Simulation summary

ordered In$_{0.5}$Ga$_{0.5}$P in P3m1 | vdW-DF2 | lowest optical phonon frequency at Γ (imaginary shown as negative) 60.14 cm⁻¹
CaMgAuSi2 in I-4m2 | AM05 | lowest optical phonon frequency at Γ (imaginary shown as negative) 107.7 cm⁻¹
SnMn$_8$ in I4/mmm | PET-OMat-S (machine-learned potential) | lowest optical phonon frequency at Γ (imaginary shown as negative) 122.7 cm⁻¹
YCaNa$_3$Te$_4$ in P$\bar{4}$3m | PET-OMat-S (machine-learned potential) | lowest optical phonon frequency at Γ (imaginary shown as negative) 21.66 cm⁻¹
SnAgRhMn in F$\bar{4}$3m | MACE-MPA-0 (machine-learned potential) | lowest optical phonon frequency at Γ (imaginary shown as negative) 97.26 cm⁻¹
Hg$_5$FeZr$_6$ in Immm | PET-OMat-S (machine-learned potential) | lowest optical phonon frequency at Γ (imaginary shown as negative) -47.28 cm⁻¹
AlPt$_2$Y in P6$_3$/mmc | HSE06 | lowest optical phonon frequency at Γ (imaginary shown as negative) 66.34 cm⁻¹
In2AlNSb2 in F222 | PET-OMAD-S (machine-learned potential) | lowest optical phonon frequency at Γ (imaginary shown as negative) -43.51 cm⁻¹
TaPdF$_6$ in Fm$\bar{3}$m | SOGGA | lowest optical phonon frequency at Γ (imaginary shown as negative) -30.46 cm⁻¹
Al$_5$PdCo$_4$ in P4/mmm | PET-OMat-S (machine-learned potential) | lowest optical phonon frequency at Γ (imaginary shown as negative) 77.49 cm⁻¹
Al$_3$CoPt$_2$Hf$_3$ in P$\bar{6}$2m | SevenNet-l3i5 (machine-learned potential) | lowest optical phonon frequency at Γ (imaginary shown as negative) 56.21 cm⁻¹
ordered Si$_{0.5}$Ge$_{0.5}$ in P$\bar{6}$m2 | GFN1-xTB (tight binding) | lowest optical phonon frequency at Γ (imaginary shown as negative) 49.58 cm⁻¹
silver hydride in P6$_3$mc | r²SCAN | lowest optical phonon frequency at Γ (imaginary shown as negative) 51.67 cm⁻¹
Sc$_4$Sb$_2$AsP in P$\bar{3}$m1 | PBEsol | lowest optical phonon frequency at Γ (imaginary shown as negative) 79.16 cm⁻¹
Ag$_3$Zr in P4/nmm | PET-MAD-S 1.6 (machine-learned potential) | lowest optical phonon frequency at Γ (imaginary shown as negative) 46.60 cm⁻¹
Ag2HgSiSe4 in Pmn21 | SevenNet-0 (machine-learned potential) | lowest optical phonon frequency at Γ (imaginary shown as negative) 21.02 cm⁻¹
SrCu2SnSb2 in P-3m1 | LDA | lowest optical phonon frequency at Γ (imaginary shown as negative) 22.14 cm⁻¹
Ta$_3$Mg$_2$O$_8$ in C2/m | MACE-MPA-0 (machine-learned potential) | lowest optical phonon frequency at Γ (imaginary shown as negative) 17.46 cm⁻¹
SnU in I4$_1$/amd | PBEsol | lowest optical phonon frequency at Γ (imaginary shown as negative) 33.73 cm⁻¹
Al7AsSb6 in I-4m2 | MACE-MPA-0 (machine-learned potential) | lowest optical phonon frequency at Γ (imaginary shown as negative) 40.70 cm⁻¹
GaAuPdPt in P4mm | PBEsol | lowest optical phonon frequency at Γ (imaginary shown as negative) 71.81 cm⁻¹
Pt$_6$MnTa in P4/mmm | r²SCAN | lowest optical phonon frequency at Γ (imaginary shown as negative) 86.15 cm⁻¹
InBa$_3$O in Pm$\bar{3}$m | WC | lowest optical phonon frequency at Γ (imaginary shown as negative) 41.96 cm⁻¹
Ga$_2$Ni$_2$LaMg in P$\bar{3}$m1 | SevenNet-l3i5 (machine-learned potential) | lowest optical phonon frequency at Γ (imaginary shown as negative) 82.39 cm⁻¹